Calculated properties

r2SCAN run on UNbB2 (Cmcm) finished: volume = 14 Å³ per atom
r2SCAN+D4 run on ThGa₆Te₈ (P3̄m1, #164) finished: bulk modulus = 22 GPa
learned potential, on a structure that it relaxed and DFT didn't run on Ti₂ZnO₄ (P4₁2₁2, #92), (110) surface finished: adsorption energy of N by a learned potential, on a structure that it relaxed and DFT didn't = 0.33 eV
HSE06 run on ZnMg₄S₅ (P2/m, #10) finished: calculated least direct gap = 3.59 eV
r2SCAN run on MgPm₃₁N₃₁S (I4mm, #107) (remark: 4f levels left out) finished: calculated band gap = 0.4 eV
r2SCAN+rVV10 run on In₃TlAuCs (Cmcm, #63) finished: density = 8.39 g/cm³, energy above competing phases = 99 meV/atom, cohesive energy = 2.65 eV/atom, states at Fermi level = 0.52 per eV per atom
r2SCAN run on ScTaO4 (C2/m) finished: volume = 14 Å³ per atom
r2SCAN run on SrY2Rh9 (R-3m), (0001) surface finished: surface energy = 1.8 J/m²
r2SCAN+rVV10 run on Na2BeI4 (I-42m) finished: volume = 42 Å³ per atom
r2SCAN run on PtNa₃O₄ (P2/c, #13) finished: volume = 12 Å³ per atom
r2SCAN run on Ti₉C₇Bi₂ (P3̄m1, #164) finished: net moment = 0.0 μB per atom
r2SCAN+rVV10 run on AlInTeO₆ (P312, #149) finished: shear modulus = 95 GPa, Young's modulus = 244 GPa
SCAN run on Ti₅K₂O₁₀ (Cmcm, #63) (remark: the magnetic order is undecided) finished: net moment = 0.1 μB per atom
r2SCAN run on Pt₁₅Ru₈Hf₅B₄ (P6̄m2, #187) finished: density = 16.92 g/cm³, energy above competing phases = 108 meV/atom, cohesive energy = 6.70 eV/atom, states at Fermi level = 0.53 per eV per atom
r2SCAN run on CuSbSe (Cm, #8) finished: bulk modulus = 50 GPa
r2SCAN run on GaNiBaO (P4/nmm, #129), (103) surface, spin polarization neglected finished: surface energy = 0.9 J/m²
r2SCAN+U run on MgNi7Si4O16 (R-3m) finished: shear modulus = 112 GPa, Young's modulus = 288 GPa
HSE06 run on Sb₂SiO₅ (Cmc2₁, #36) finished: calculated band gap = 4.4 eV
r2SCAN run on CrInMnS₄ (Imma, #74) finished: largest atomic moment = 4.17 μB, magnetisation = 0.00 T, lead of parallel spins over the best other order = -12 meV per magnetic atom
PBEsol run on ditantalum pentoxide (Ta₂O₅) (C2/m, #12) finished: bulk modulus = 69 GPa
r2SCAN+rVV10 run on CoGeSe (P2₁/c, #14) finished: density = 7.47 g/cm³, energy above competing phases = 18 meV/atom, cohesive energy = 4.20 eV/atom
r2SCAN run on Na₆O₉Se₂ (Fm3̄m, #225), face: (1 0 0) finished: surface energy of the lowest termination of (100) = 0.49 J/m²
r2SCAN run on Sr4W3S7 (Fm-3m), (210) surface finished: surface energy = 0.6 J/m²
r2SCAN+D4 run on ZnTa2S6 (P-31m) finished: density = 5.56 g/cm³
HSE06 run on V₇Nb₇NiAsO₃₂ (P1, #1) finished: bulk modulus in HSE06 = 223 GPa, shear modulus in HSE06 = 109 GPa, Young's modulus in HSE06 = 280 GPa
r2SCAN run on Zr₆Hf₂C₅O₄ (C2/m, #12), (311) surface finished: surface energy = 1.5 J/m²
r2SCAN run on KPrPd6O8 (Pm-3) (remark: 4f moments left out) finished: net moment = 0.0 μB per atom
r2SCAN+rVV10 run on ThTl₂Te₃ (Pnma, #62) finished: volume = 38 Å³ per atom
r2SCAN run on Al₃SrSi (P4/nmm, #129) finished: bulk modulus = 61 GPa
r2SCAN run on TlRb₃F₄ (Pm3̄m, #221) finished: energy of formation = -2.6 eV per atom
r2SCAN run on Y6Hf5N9 (R3m) finished: calculated band gap = 0.0 eV
r2SCAN run on Al₄Cu₅Ni (R3̄m, #166) finished: energy of formation = -0.3 eV per atom